Simulation summary

compound, space group, case, functional, remark, result
rhombohedral Mg2BiN, R-3m, -, DFT-LDA, without LO-TO splitting, highest phonon wavenumber at q = 0 (without LO–TO splitting) 466 cm^-1
monoclinic InGeS3, C2/m, -, rVV10, -, average electron effective mass 0.30 m_0
Ta2NbAsP2, Amm2, -3% uniaxial strain along [001], r2SCAN meta-GGA, -, electronic density of states near the Fermi level (within about 0.2 eV) 0.142 states/eV per atom; E_strain 10.54 meV/atom; axial stress under uniaxial loading (tensile positive) -6.736 GPa
tetragonal B2PAs, P-4m2, at 4 GPa, HSE06 hybrid DFT, -, calculated min. direct gap 1.975 eV
orthorhombic HfTiGe4, Amm2, +2.4% biaxial strain in the (001) plane, AM05, -, calculated energy gap 0.00 eV
rhombohedral CoAuAg2, R3m, -, EAM (force field), -, stiffness matrix element C44 34.42 GPa; Voigt-Reuss-Hill Poisson ratio ν_VRH 0.360; longitudinal wave speed cL in a polycrystal 3.844 km s⁻¹; vt (polycrystal) 1.799 km s⁻¹; Debye temperature from elastic constants 241.4 K
hexagonal MnFe, P-6m2, -, DFT (PBEsol), -, Debye temperature from elastic constants 684.5 K
Mg2YAg3, P4/mmm, -, OFR2, -, electronic density of states near the Fermi level (within about 0.2 eV) 0.488 states/eV per atom